Calculated properties

Compound & Space group & Theory & Reflectance (λ = 450 nm) [%] & Reflectance (λ = 550 nm) [%] & Reflectance (λ = 633 nm) [%] & Reflectance (λ = 650 nm) [%] \\
\hline
Nb2BAs & No. 194 & r2SCAN meta-GGA & 46 & 44 & 48 & 49 \\
TiRhSn & No. 189 & r2SCAN meta-GGA & 52 & 55 & 56 & 56 \\
BaFe2H6 & P6/mmm & r2SCAN meta-GGA & 20 & 24 & 28 & 29 \\
Ti3NbPt12 & P4/mmm & r2SCAN meta-GGA & 65 & 59 & 61 & 60 \\